Calculated properties

The reaction O-H* + AlMe2(OiPr) → O-AlMe2* + iPrOH (AlMe2(OiPr) = isopropoxodimethylaluminium) on amorphous Al₂O₃ with 7.2 OH/nm² (surface cell area 1.11 nm²) was studied in rev-vdW-DF2//r2SCAN+rVV10 (remark: not checked against measurements; includes a surface proton's move; one patch of a glass that a learned potential made; the slab has a lower form), where its E(adsorbed products) − E(separated reactants) equals -2.16 eV, its reaction energy from the separated reactants to the separated products equals -1.56 eV and its energy required to desorb the gaseous product equals 0.61 eV. Within r2SCAN+rVV10//rev-vdW-DF2, the surface dissociation step CH₃CH₂CH₂* + * → CH₃CHCH₂* + H* on N/Ti-terminated TiN(100) (remark: not checked against measurements) is found to have a ΔrE for separately adsorbed species of 0.78 eV.